DFT results

We ran RPBE//rev-vdW-DF2 on HCHO(a) → HCO(a) + H(a) on the Mo(110) surface with a preadsorbed bromine density of 6.2 atoms/nm² (1.12 nm² cell) (remark: any barrier to entering the layer is left out) and found that its transition-state energy referenced to the vapour-phase reactant is -0.43 eV.